At the r2SCAN+rVV10 level, a single Nb adatom at an A step (with a square microfacet) of Ag(111) (remark: the adatom is metastable, as it's lower once it enters or rearranges the surface) shows a nearest-neighbor Ag distance at the step foot of 2.82 Å, a Bader partial charge at the base of the step of 0.70 e and a Hirshfeld spin moment, absolute value, at the step's foot of 3.05 Bohr magnetons.